Simulation summary

crystal & space group & case & method & remark & result \\
\hline
tetragonal Ga$_{2}$SbS$_{4}$ & I4/m & As on the Sb site (As$_{\mathrm{Sb}}$), 1 in 4 & PET-OMat-S (machine-learned potential) & - & substitution energy 0.52 eV \\
hexagonal Cd$_{3}$S$_{2}$Se(10$\bar{1}$0) & P6$_{3}$mc & 7.3 Å film & PBEsol & - & E$_{vac}$ − E$_{VBM}$ 5.74 eV \\
In4Ga2AlP7 & R3m & neutral Al-on-Ga antisite (site 1 of 2), 42-atom cell, from the pure elements & HSE06 & doubtful: it includes the strain energy of another functional's geometry & formation enthalpy -0.47 eV \\
Nb2MoCu & P4/mmm & neutral Nb-on-Cu antisite, 32-atom cell & HISS & - & density of states within about 0.4 eV of the Fermi energy 0.598 states/eV per atom \\
tetragonal CdSnAs$_{2}$ & P$\bar{4}$m2 & - & r²SCAN & - & mean atomic volume 28.4 Å³ per atom \\
monoclinic Bi$_{4}$Se$_{4}$TeS & C2/m & - & r2SCAN+rVV10 & - & Bi–neighbour distance averaged over the 6 closest atoms 2.990 Å \\
tetragonal Pd$_{5}$SnGe & P4/mmm & neutral vacancy on the Pd sublattice (V$_{\mathrm{Pd}}$) (11-fold site), 28-atom cell & r2SCAN+D3(BJ)-ATM & - & density of states within about 0.4 eV of the Fermi energy 0.234 states/eV per atom \\
triclinic La$_{3}$In$_{3}$Ga & P$\bar{1}$ & neutral vacancy on the La sublattice (V$_{\mathrm{La}}$) (8-fold site), 28-atom cell & r²SCAN & - & mean radial displacement of the defect's first coordination shell (positive outward) 0.015 Å; largest displacement of a host atom 0.352 Å \\
Nb$_{4}$V$_{2}$C$_{3}$ & - & (10$\bar{1}$0)-oriented slab, about 9 Å thick ({11-20} on the underlying hexagonal axes), with Ta for the outermost Nb & HISS & - & total magnetic moment per atom 0.18 μ_B/atom \\
orthorhombic CaPtGe(100) & Imm2 & 8.6 Å film & HSE06 & doubtful: it includes the strain energy of another functional's geometry & surface formation energy 1.10 J/m2 \\
monoclinic SrIrZnO$_{5}$ & C2/c & - & r²SCAN & - & density of states within about 0.4 eV of the Fermi energy 0.216 states/eV per atom; spin polarization near the Fermi level 30.76 %; maximum local spin moment 1.273 μ_B \\
tetragonal V$_{5}$Cr$_{4}$Ni(110) & P4/mmm & 6.1 Å film & HSE06 & - & electron work function 4.90 eV \\
tetragonal VW$_{2}$Ge$_{3}$Si$_{3}$(110) & I4mm & 9.1 Å film & r2SCAN+SOC & doubtful: it includes the strain energy of another functional's geometry & surface formation energy 2.04 J/m2 \\
hexagonal NbMo$_{3}$Se$_{8}$ & P$\bar{6}$m2 & neutral vacancy on the Mo sublattice (V$_{\mathrm{Mo}}$) (site 1 of 2), 36-atom cell & LDA & - & density of states within about 0.4 eV of the Fermi energy 0.469 states/eV per atom \\
tetragonal Hf$_{2}$TiCrN$_{4}$(100) & I$\bar{4}$m2 & 10.9 Å film & PBEsol & - & electron work function 2.94 eV \\
orthorhombic TaNb$_{2}$ & Cmmm & neutral H at an interstitial site (H$_{\mathrm{i}}$), 24-atom cell, Ta-rich & optB88-vdW & doubtful: it includes the strain energy of another functional's geometry & formation enthalpy -0.30 eV \\
double perovskite K$_{2}$LiAlH$_{6}$ & - & neutral vacancy on the H sublattice (V$_{\mathrm{H}}$), 40-atom cell & RS-DDH & doubtful & calculated max. energy gap near E$_{F}$ 1.878 eV \\
tetragonal Ba$_{2}$Zn$_{3}$In$_{4}$Sn & P$\bar{4}$m2 & - & rev-vdW-DF2 & doubtful: it includes the strain energy of another functional's geometry & E$_{f}$ -0.35 eV atom⁻¹ \\
cubic MgMnAu$_{2}$ & Fm$\bar{3}$m & - & r2SCAN+rVV10 & doubtful: it includes the strain energy of another functional's geometry & E$_{f}$ -0.45 eV atom⁻¹ \\
In3Se4 & - & neutral In vacancy (6-fold site) in a sheet, 28-atom cell & r²SCAN & - & density of states within about 0.4 eV of the Fermi energy 0.073 states/eV per atom \\
hexagonal Ti$_{2}$ZnN(10$\bar{1}$0) & P6$_{3}$/mmc & 10.3 Å film & PET-MAD-S 1.6 (machine-learned potential) & - & surface formation energy 2.50 J/m2 \\
LiAgSb2O4 & Pm & - & PBEsol & - & theoretical density 5.801 g/cm3; mean NN distance 2.007 Å; cell parameter a 5.468 Å; unit-cell edge length b 4.151 Å; length of lattice vector c 5.790 Å; angle between the a and c axes of the conventional cell 113.1 degrees \\
monoclinic CaZnAs(010) & C2/m & 12.6 Å film & r²SCAN & - & surface formation energy 0.70 J/m2 \\
tetragonal BaCaSb & P4/nmm & - & r2SCAN-L & - & density of states within about 0.4 eV of the Fermi energy 1.159 states/eV per atom \\
hexagonal Lu$_{3}$Ni$_{2}$PdPb$_{3}$ & P$\bar{6}$2m & - & SevenNet-l3i5 (machine-learned potential) & - & elastic-constant Debye temperature T$_{D}$ 160.5 K \\
orthorhombic Ti$_{2}$Zn$_{5}$Si(100) & Pbam & 13.7 Å film & PBEsol & - & electron work function 3.57 eV \\
monoclinic PdCo$_{3}$SiGe$_{3}$(010) & Cm & 5.4 Å film & HSE06 & - & density of states within about 0.2 eV of the Fermi energy 0.251 states/eV per atom \\
tetragonal HfTaSe & P4/nmm & Nb on the Ta site (Nb$_{\mathrm{Ta}}$), 1 in 8 & PET-OMat-S (machine-learned potential) & doubtful: it includes the strain energy of another functional's geometry & substitution energy -0.06 eV \\
SrMo8C9 & R3m & close pair & PBEsol & - & density of states within about 0.4 eV of the Fermi energy 0.403 states/eV per atom; defect pairing energy (negative when pairing is favourable) -3.355 eV \\
rhombohedral Ba$_{3}$Fe$_{2}$O$_{8}$ & R$\bar{3}$m & - & CHGNet 0.3.0 (machine-learned potential) & - & Voigt–Reuss–Hill shear modulus 10.24 GPa; VRH-averaged elastic modulus E 29.00 GPa; C$_{11}$ 59.19 GPa; C$_{12}$ 54.60 GPa; C$_{13}$ 46.54 GPa; C$_{33}$ 121.1 GPa \\
CaMg2PBi & P3m1 & (11-20) surface, 8.9 Å film & PBEsol & - & conduction band minimum below the vacuum level 3.41 eV \\
tetragonal Y$_{4}$Cu$_{3}$Zn & P4/mmm & - & MACE-MPA-0 (machine-learned potential) & - & mean atomic volume 21.7 Å³ per atom \\